{"compound": "SrZnBiH", "space_group": "P3m1", "system": "(11-20) surface, 6.7 Å film", "method": "DFT-HSE06", "computed band gap [eV]": 1.83}
{"compound": "RuCuAl4 (101) surface", "space_group": "P4/nbm", "system": "11.7 Å thick layer", "method": "PET-OMAD-S (machine-learned potential)", "surface energy [J/m²]": 1.51}
{"compound": "Au9AgIn2", "space_group": "P4/mmm", "system": "Ni substitutional on Au (site 2 of 4), 1 in every 18 substituted", "method": "DFT-r2SCAN", "lattice constant a [Å]": 4.138, "lattice constant c [Å]": 12.44, "mean distance from the doped site to its 12 nearest neighbours [Å]": 2.883, "change in volume per atom [%]": -1.711}
{"compound": "K2AsPH2", "space_group": "P1", "method": "DFT-PBEsol", "lattice constant a [Å]": 4.987, "lattice constant b [Å]": 5.971, "lattice constant c [Å]": 6.013, "density [g/cm³]": 2.024, "mean distance to the nearest neighbour [Å]": 1.892, "mean distance from P to its nearest neighbour [Å]": 1.463}
{"compound": "Mg2ScSn3", "space_group": "Cmmm", "method": "MACE-MPA-0 (machine-learned potential)", "energy of formation [eV per atom]": -0.31}
{"compound": "SnHgS2", "space_group": "P3m1", "system": "Bi substitutional on S (site 1 of 2), 1 in every 18 substituted", "method": "r2SCANh", "computed widest gap near the Fermi level [eV]": 0.716, "largest spin moment on one atom [μB]": 0.142}
{"compound": "Ga3Al3N5P", "space_group": "Pm", "method": "DFT-HSE06", "computed widest gap near the Fermi level [eV]": 0.610, "computed gap between filled and empty levels [eV]": 0.610}
{"compound": "Pb8S4Se3Te", "space_group": "P-1", "system": "neutral Pb-site vacancy (site 3 of 4), relative to the pure elements, supercell of 32 atoms", "method": "DFT (LDA)", "remark": "doubtful: it includes the strain energy of another functional's geometry", "defect formation energy [eV]": 2.65}
{"compound": "Ca2ScAl2Se6", "space_group": "C2", "method": "PET-MAD-S 1.6 (machine-learned potential)", "energy of formation [eV per atom]": -1.57}
{"compound": "fcc neptunium dihydride", "method": "DFT-HSE06", "remark": "not the ground state", "density of states within about 0.4 eV of the Fermi level [states/eV per atom]": 0.418, "spin polarisation near the Fermi level [%]": 58.19, "largest spin moment on one atom [μB]": 2.826}
{"compound": "Rh7Ga", "space_group": "Fm-3m", "system": "Sn substitutional on Ga, 1 in every 4 substituted", "method": "DFT-r2SCAN", "substitution energy [eV]": 0.36}
{"compound": "NbW3Mo6 (100) surface", "space_group": "P21/m", "system": "14.9 Å thick layer", "method": "rev-vdW-DF2", "work function [eV]": 3.83}